Computed values

We ran ωB97M-V//ωB97X-D3(BJ) on the gas-phase dissociative ionization e⁻ + Mo(OH)2 → Mo(OH)⁺ + OH + 2 e⁻ (remark: not checked against measurements) and found that its thermodynamic energy threshold E_thr at 0 K is 11.66 eV. When the rupture of the Si–N linkage upon H2F3⁻ attack on Si(NHSiH3)2(OH)–NHSiH3 (a molecular model of silicon nitride) in aqueous media (3 further explicit waters, etchant at 1 mol/L, associative path) is calculated with ωB97M-V/SMD//B3LYP-D4 (remark: this method missed its lab check; the change with temperature is unreliable; ωB97M-V's Si-N barriers are far below those from measured etch rates), the ΔG‡ at 80 °C (maximum rise in G from the reactants or any prior minimum) is 48.6 kJ mol⁻¹ and the decadic logarithm of the Eyring–Polanyi rate per bond in s⁻¹ at 80 °C with etchant at 1 mol dm⁻³ is 5.7. When the reaction Si-N + H2 → Si-H + H-N of one molecule with one Si-N bond in amorphous hydrogenated silicon carbonitride (a-SiCN:H) containing 39 at.% hydrogen (Si36N22C28H54 model) (at one 1.77 Å bond picked as typical, with the attacked Si bonded to 1 N and 3 C, and the leaving N to 3 Si at angles of 113° and 119° to the bond, in the product) is calculated with r²SCAN+rVV10 (remark: the glass is a bond-switching model), the r(Si_attacked–N_leaving) is 3.18 angstrom, the separation between the Si under attack and the incoming molecule's attacking H is 1.47 angstrom, the distance between the attacking H of the molecule and the transferred H is 1.92 angstrom and the distance d(N–H) between the leaving and transferred atoms is 1.02 angstrom. We ran r²SCAN on r²SCAN+rVV10 geometries on a C atom (bonded to 2 H and 2 C; one of 2 alike) of intact adsorbed BuSH on bare CoSi2(111), ending in a Si-Co-Si trilayer (coverage 0.91 per nm²) and found that its Bader charge on C in the ground state is 0.12 e and its range (max − min) of C 1s shifts over like atoms in the initial-state approximation is 0.35 eV. When the gas-phase reaction CH3C(O)NCH2 → CH3CO + CH2N is calculated with CCSD(T)//PBE0-D3(BJ) (remark: not checked against measurements), the heat of reaction, ΔH, at 298 K is 304.6 kJ mol⁻¹. We ran HSE06 ΔSCF on r²SCAN+rVV10 geometries on a C atom (bonded to 2 H and 2 C) of intact adsorbed (2,4-dimethylpentadienyl)(ethylcyclopentadienyl)ruthenium on hydroxylated (-111) face of monoclinic-phase HfO2 bearing 2.3 terminal and 2.3 bridging OH groups per square nanometer (coverage 0.76 per nm²) (remark: its lab check passed, but had no case like this) and found that its C 1s BE (vs. E_vac of the adsorbate-free surface, one-point calibration to experiment) is 290.17 eV. When monoclinic (P21/c) HfO2 with uncompensated vacancies on 3.12% of the O sites (clamped to the polar phase's (111) plane at -2% biaxial strain, in its own lowest orientation, Hf32O62 cell) is calculated with GGA-PBEsol (remark: not checked against measurements; the monoclinic phase is strongly distorted), the orientationally averaged static dielectric constant, clamped cell is 21.3, the clamped static ε⊥, with the long axis at approx. 55° and the twofold axis at approx. 55° to the film normal and the normal within its acute angle is 20.0, the mean optical dielectric constant is 5.44, the smallest principal component of the clamped static dielectric tensor is 15.7, the intermediate principal static dielectric constant at constant strain is 20.8 and the highest principal static relative permittivity at constant strain is 27.4. When B incorporated on the Si sublattice in Si2N2O in Cmc2_1 (charge -1, atom: Si with 1 O at 1.63 Å and 3 N at 1.71 to 1.74 Å, 2.8 Å from the defect) is calculated with r²SCAN, the ground-state Bader charge of Si is 3.12 e and the Bader charge difference Δq of Si (defective minus pristine crystal) is -0.01 e. When the reaction O-H* + MoO2Cl2 → O-MoO2Cl* + HCl (first ligand exchange) on hydroxylated m-ZrO2(001) (7.5 bridging OH nm⁻²) (1.07 nm² cell) is calculated with rev-vdW-DF2//r²SCAN+rVV10 (remark: not checked against measurements), the adsorption energy before reaction (negative if bound) is -1.66 eV, the net reaction energy including product desorption, from separated reactants to separated products is -1.13 eV, the energy of the adsorbed products relative to the separated reactants, before desorption is -1.36 eV and the desorption energy of the gaseous product is 0.23 eV. When zinc and tungsten co-doped zinc blende AlN, 6.25 at.% Zn and 2.08 at.% W on the cation sublattice (stress-free, one quasi-random Al44Zn3WN48 cell) is calculated with r²SCAN+rVV10, the volume per cation is 21.11 Å³. We ran ωB97M-V/C-PCM//B3LYP-D4 on the aqueous cleavage of the Si-N bond of Si(OSiH3)3-NHSiH3 (a cluster model of silicon oxynitride) by water (3 further explicit waters, in pure water, associative path) (remark: this method missed its lab check; in ωB97M-V/SMD it lies below a neighboring minimum, so is no barrier from that side) and found that its ΔG(separated reactants → H-transfer TS3) at 25 °C is 85.0 kJ mol⁻¹. We ran harmonic transition-state theory on RPBE//rev-vdW-DF2 on CCO(a) → CO(a) + C(a) on the ruthenium (10-11) surface and found that its log10(kf/s⁻¹) at 200 °C is 7.0, its log10(kf/s⁻¹) at 300 °C is 8.0, its log10(kf/s⁻¹) at 400 °C is 8.7 and its log10 of the reverse rate constant in s⁻¹ at 300 °C, per site at unit coverages is 1.0. When a 5-atom Ru cluster on hydroxylated α-Al2O3(0001), with 15.3 bridging OH per nm² (lowest form found, unreacted with the surface) is calculated with r²SCAN+rVV10 (remark: this method missed its lab check; rests on an intact structure that is metastable against reacting with the surface; the program warned about an electronic state), the energy released per atom when isolated adatoms aggregate into the cluster (positive if exothermic) is 2.39 eV and the detachment energy of one atom to an isolated adatom is 3.44 eV. We ran r²SCAN on a Zn atom (bonded to 4 O; to 5 O without the defect; 2.44 Å from the defect) at an O vacancy holding one H (charge +1; as H on metal; the missing O was bonded to 1 In, 1 Ga and 2 Zn; nearest metals Ga at 1.9 Å, Zn at 2.3 Å, Zn at 2.4 Å, In at 2.5 Å and Zn at 3.2 Å) in InGaZnO4 (amorphous) (remark: not checked against measurements; a learned potential made the glass; without the cell's charged background, about 0.2 eV higher per unit of positive charge; with the core hole its sign may differ) and found that its Zn 1s XPS binding energy shift (initial-state approximation) referenced to the mean of all Zn sites in the defect-free film is 0.42 eV and its initial-state Zn 1s core-level binding energy shift relative to the same atom in the defect-free structure is 0.34 eV. We ran DLPNO-CCSD(T)/CBS//B3LYP-D4 plus ωB97M-V/SMD solvation on the aqueous oxidation of the Si-H bond of Si(SiH3)(CH3)(OH)-H (a cluster model of silicon with carbon) by H2O2 (3 further explicit waters, etchant at 1 mol/L, multistep oxidation) (remark: this method missed its lab check) and found that its ΔG‡ at 25 °C (maximum rise in G from the reactants or any prior minimum) is 125.6 kJ mol⁻¹ and its decadic logarithm of the Eyring–Polanyi rate per bond in s⁻¹ at 25 °C with etchant at 1 mol dm⁻³ is -9.2. We ran r²SCAN + a Boltzmann size-effect model on AuAl in P21/m ((010) top surface, current along [100], single crystal with fully diffuse surfaces) (remark: not checked against measurements; its bulk resistivity comes from a calculation that missed its lab check) and found that its 295 K resistivity of a 5 nm-thick film is 29.7 μΩ cm, its 295 K resistivity of a 10 nm-thick film is 24.4 μΩ cm and its 295 K resistivity of a 20 nm-thick film is 21.5 μΩ cm. We ran scalar-relativistic PBE0 on an isolated As⁰–Sr⁰ atom pair (lowest electronic state found, head-on collision, by centre-of-mass energy) (remark: not checked against measurements) and found that its apsis of the collision at 1000 eV is 0.617 angstrom and its apsis of the collision at 3000 eV is 0.4335 angstrom. When the reaction O-H* + Hf(NEtMe)4 → O-Hf(NEtMe)3* + HNEtMe (first ligand exchange) on 2×1-reconstructed Ge(100) with OH and H sharing each dimer and no alternation of the OH side along the row (1.28 nm² cell) is calculated with HSE06-D3(BJ)//r²SCAN+rVV10 (remark: not checked against measurements; crowded by its periodic images), the adsorption energy before reaction (negative if bound) is -1.44 eV. We ran r²SCAN + Kubo-Greenwood on PBEsol geometries on Ca lattice sites left vacant at random in Al2Ca in Fd-3m (5.9 per 100 lattice sites, or 18% of the Ca sites, atoms at rest, averaged over directions) (remark: not checked against measurements) and found that its residual electrical resistivity is 21.9 μΩ cm and its ρ_res/c (c = defect concentration) is 3.7 μΩ cm per % of sites. We ran B2GP-PLYP-D3(BJ)//ωB97X-D3(BJ) on SnCl4(OH2) → SnCl3(OH2) + Cl (gas phase) (remark: not checked against measurements) and found that its energy required to break the bond at T = 0 K is 3.39 eV. When the reaction O-H* + (O)2GaMe* → (O)3Ga* + CH4 (later ligand exchange; following O-H* + GaMe3 → O-GaMe2* + CH4 and then O-H* + O-GaMe2* → (O)2GaMe* + CH4; the grafted Ga is bonded to two O of the surface) on amorphous SiO2 with 4.1 OH/nm² (1.45 nm² cell) is calculated with rev-vdW-DF2//r²SCAN+rVV10 (remark: r2SCAN+rVV10 missed its lab check on barriers; may be largely strain; one patch of a glass that a learned potential made), the activation energy is 2.26 eV and the Ea,rev (from adsorbed products) is 1.08 eV. We ran RPBE//rev-vdW-DF2 on the C2H2/Ir(111) adsorption system (remark: the same calculation in rev-vdW-DF2 missed its lab check) and found that its E_ads (negative if bound) is -2.31 eV and its formation energy relative to CH4(g) and H2(g) is 2.23 eV. When Ge incorporated on the C sublattice in 4H-SiC (4H polytype, hexagonal (h) C site, charge +2, 2 unpaired electrons, no free-carrier scattering, averaged over directions) is calculated with PBEsol (partly with r²SCAN force constants) + T-matrix and Boltzmann transport (remark: the same calculation in r2SCAN missed its lab check on dopants that give free carriers; the defect's scattering is probably a little low; leaves out scattering by the defect's spin or reorientation; rough, as its electronic state depends on the k-points; the force constants are rough; sensitive to a small gap between the defect's levels), the defect concentration for a 10% reduction in lattice thermal conductivity at 300 K is 6.1e+17 cm^-3 and the defect concentration for a 50% reduction in lattice thermal conductivity at 300 K is 1.3e+19 cm^-3. When the bcc Mo(321) surface vacancy (in a larger cell of 144 sites, ideal cut) is calculated with GGA-PBEsol (remark: not checked against measurements), the formation energy with respect to the bulk is 0.48 eV.